We ran PBEsol+DMFT on ScTiP2 (space group R-3m, no. 166) and found that its largest persistent d-electron local moment in the paramagnet is 0.172 μB, its largest equal-time local magnetic moment of any d shell is 1.575 μB and its quasiparticle mass enhancement is 1.149.
We ran PBEsol+DMFT on SrRhSi6 (space group P4/mmm) (on the lattice of SrRhAl6) and found that its largest persistent d-electron local moment in the paramagnet is 0.028 μB, its largest equal-time local magnetic moment of any d shell is 1.139 μB and its quasiparticle mass enhancement is 1.006.
We ran PBEsol+DMFT on Ni4Cu3 (space group R3, no. 146) and found that its largest persistent d-electron local moment in the paramagnet is 0.278 μB, its largest equal-time local magnetic moment of any d shell is 1.008 μB and its quasiparticle mass enhancement is 2.131.
We ran PBEsol+DMFT on CoAl2 (space group P-62m, no. 189) and found that its largest persistent d-electron local moment in the paramagnet is 0.100 μB, its largest equal-time local magnetic moment of any d shell is 1.337 μB and its quasiparticle mass enhancement is 1.223.
When BaSrFe2N6 (space group Fm-3m, no. 225) is calculated with PBEsol+DMFT, the largest persistent d-electron local moment in the paramagnet is 0.577 μB, the largest equal-time local magnetic moment of any d shell is 1.852 μB and the quasiparticle mass enhancement is 1.344.
When CoS (space group P6_3/mmc, no. 194) (keeping the TaS lattice) is calculated with PBEsol+DMFT, the largest persistent d-electron local moment in the paramagnet is 1.393 μB, the largest equal-time local magnetic moment of any d shell is 1.875 μB and the quasiparticle mass enhancement is 3.522.
When YMnAl2 (space group Cmcm) is calculated with PBEsol+DMFT, the largest persistent d-electron local moment in the paramagnet is 2.978 μB and the largest equal-time local magnetic moment of any d shell is 3.253 μB.
When NiZrF6 (space group R-3, no. 148) is calculated with PBEsol+DMFT, the largest persistent d-electron local moment in the paramagnet is 1.926 μB and the largest equal-time local magnetic moment of any d shell is 1.946 μB.
When NaBTiO4 (space group I-4, no. 82) is calculated with PBEsol+DMFT, the largest persistent d-electron local moment in the paramagnet is 0.000 μB and the largest equal-time local magnetic moment of any d shell is 1.221 μB.
When CdV2Te4 (space group C2/m, no. 12) is calculated with PBEsol+DMFT, the largest persistent d-electron local moment in the paramagnet is 2.321 μB and the largest equal-time local magnetic moment of any d shell is 2.739 μB.
We ran PBEsol+DMFT on Fe7Ga (space group I4/mmm, no. 139) (biaxially strained by +1.5% in the (110) plane) and found that its largest persistent d-electron local moment in the paramagnet is 2.323 μB and its largest equal-time local magnetic moment of any d shell is 2.614 μB.
We ran PBEsol+DMFT on RuNi5Sn2 (space group I4/mmm, no. 139) and found that its largest persistent d-electron local moment in the paramagnet is 0.330 μB, its largest equal-time local magnetic moment of any d shell is 1.486 μB and its quasiparticle mass enhancement is 1.668.
We ran PBEsol+DMFT on Co5Al3 (space group Im-3m, no. 229) and found that its largest persistent d-electron local moment in the paramagnet is 1.519 μB, its largest equal-time local magnetic moment of any d shell is 1.832 μB and its quasiparticle mass enhancement is 4.270.
We ran PBEsol+DMFT on TaNbCN (space group Pmm2, no. 25) (keeping the TaWCN lattice) and found that its largest persistent d-electron local moment in the paramagnet is 0.080 μB, its largest equal-time local magnetic moment of any d shell is 1.634 μB and its quasiparticle mass enhancement is 1.040.
When TiCoGe (space group P6_3/mmc, no. 194) (keeping the MnCoGe lattice) is calculated with PBEsol+DMFT, the largest persistent d-electron local moment in the paramagnet is 0.206 μB, the largest equal-time local magnetic moment of any d shell is 1.607 μB and the quasiparticle mass enhancement is 1.359.
When Co2TaAl3 (space group Cmmm, no. 65) is calculated with PBEsol+DMFT, the largest persistent d-electron local moment in the paramagnet is 0.259 μB, the largest equal-time local magnetic moment of any d shell is 1.439 μB and the quasiparticle mass enhancement is 1.374.
We ran PBEsol+DMFT on SrRhCoP2 (space group I-4m2, no. 119) and found that its largest persistent d-electron local moment in the paramagnet is 0.286 μB, its largest equal-time local magnetic moment of any d shell is 1.432 μB and its quasiparticle mass enhancement is 1.283.
We ran PBEsol+DMFT on NiAs-type TiAs (at a pressure of 4 GPa) and found that its largest persistent d-electron local moment in the paramagnet is 0.175 μB, its largest equal-time local magnetic moment of any d shell is 1.606 μB and its quasiparticle mass enhancement is 1.224.
We ran PBEsol+DMFT on MoAl (space group Fd-3m) and found that its largest persistent d-electron local moment in the paramagnet is 0.000 μB, its largest equal-time local magnetic moment of any d shell is 1.726 μB and its quasiparticle mass enhancement is 1.089.
We ran PBEsol+DMFT on hexagonal MoP and found that its largest persistent d-electron local moment in the paramagnet is 0.118 μB, its largest equal-time local magnetic moment of any d shell is 1.716 μB and its quasiparticle mass enhancement is 1.091.
We ran PBEsol+DMFT on ZrCo2Al (space group I4/mmm, no. 139) and found that its largest persistent d-electron local moment in the paramagnet is 0.407 μB, its largest equal-time local magnetic moment of any d shell is 1.443 μB and its quasiparticle mass enhancement is 1.785.
When Ti3Ni2Ag3 (space group P-62m) is calculated with PBEsol+DMFT, the largest persistent d-electron local moment in the paramagnet is 0.245 μB, the largest equal-time local magnetic moment of any d shell is 1.670 μB and the quasiparticle mass enhancement is 1.276.
We ran PBEsol+DMFT on MoN (space group R3m) and found that its largest persistent d-electron local moment in the paramagnet is 0.131 μB, its largest equal-time local magnetic moment of any d shell is 1.661 μB and its quasiparticle mass enhancement is 1.123.
We ran PBEsol+DMFT on LiNiTe2 (space group R-3m, no. 166) and found that its largest persistent d-electron local moment in the paramagnet is 0.217 μB, its largest equal-time local magnetic moment of any d shell is 1.038 μB and its quasiparticle mass enhancement is 1.304.
We ran PBEsol+DMFT on CaF2-type NiSi2 (biaxially strained by +3.6% in the (111) plane) and found that its largest persistent d-electron local moment in the paramagnet is 0.000 μB, its largest equal-time local magnetic moment of any d shell is 0.983 μB and its quasiparticle mass enhancement is 1.072.
We ran PBEsol+DMFT on Y3RuAu2 (space group P4/mmm, no. 123) and found that its largest persistent d-electron local moment in the paramagnet is 0.070 μB, its largest equal-time local magnetic moment of any d shell is 1.448 μB and its quasiparticle mass enhancement is 1.026.
We ran PBEsol+DMFT on SnB2TiSe6 (space group R-3, no. 148) and found that its largest persistent d-electron local moment in the paramagnet is 0.076 μB and its largest equal-time local magnetic moment of any d shell is 1.466 μB.
We ran PBEsol+DMFT on V2Al (space group Fmmm) and found that its largest persistent d-electron local moment in the paramagnet is 0.283 μB, its largest equal-time local magnetic moment of any d shell is 1.905 μB and its quasiparticle mass enhancement is 1.324.
We ran PBEsol+DMFT on B31 NiSi and found that its largest persistent d-electron local moment in the paramagnet is 0.018 μB, its largest equal-time local magnetic moment of any d shell is 0.973 μB and its quasiparticle mass enhancement is 1.106.
When Nb2GaAl3 (space group R-3m, no. 166) is calculated with PBEsol+DMFT, the largest persistent d-electron local moment in the paramagnet is 0.131 μB, the largest equal-time local magnetic moment of any d shell is 1.753 μB and the quasiparticle mass enhancement is 1.098.
When CaMnF6 (space group R-3) is calculated with PBEsol+DMFT, the largest persistent d-electron local moment in the paramagnet is 2.944 μB and the largest equal-time local magnetic moment of any d shell is 3.093 μB.
When Ba2NiGe (space group Cm) is calculated with PBEsol+DMFT, the largest persistent d-electron local moment in the paramagnet is 0.060 μB, the largest equal-time local magnetic moment of any d shell is 0.932 μB and the quasiparticle mass enhancement is 1.110.